{"formula": "Ru3Co", "sg": "P63/mmc", "case": "(0001) surface, 8.3 Å film", "xc": "r2SCAN meta-GGA", "electron work function [eV]": 5.14}